Computed values

1. Ca₂Pt₄GaSn₃ in #115: r²SCAN resistivity–mean free path product along the worst axis 48.5 ×10⁻¹⁶ Ω m²